Q: What does DFT (r2SCAN) give for the (211) surface of Zr4RuPd (I422)?
A: The surface energy is 1.65 J/m2.

Q: What does DFT (r2SCAN) give for the (010) surface of Ag2BiO3 (Pnn2)?
A: The surface energy is 0.76 J/m2.